crystal & space group & case & method & remark & result & observed \\
\hline
In5P2AsSb2 & Cm & neutral In-on-P antisite, 30-atom cell, from the pure elements & r²SCAN & doubtful & ΔE$_f$ 2.01 eV & - \\
trigonal Hf$_2$Zr$_2$SSe$_7$ & P3m1, #156 & V$_\text{Se}$[0] defect (site 5 of 7), 48-atom supercell, elemental reference states & r2SCAN+D3(BJ) & - & ΔE$_f$ 4.26 eV & - \\
ilmenite-type MgSiO$_3$ & - & W$_\text{Mg}$ defect, 1 of 14 replaced & HSE06 & - & theoretical maximum bandgap in the neighbourhood of the Fermi energy 4.447 eV; theoretical energy gap between occupied and unoccupied states 1.767 eV; total magnetization of the cell 2 μB; largest local magnetic moment (spin contribution) 1.489 μB & undoped MgSiO3 (enstatite, Pbca): band gap 8.8 eV (300 K, normal-incidence specular reflectance) \\
CrSi2-type NbGe$_2$ & - & (0001) slab, 11.3 Å thick film & HSE12 & doubtful: it includes the strain energy of another functional's geometry & γ$_{surf}$ 2.13 J m⁻² & - \\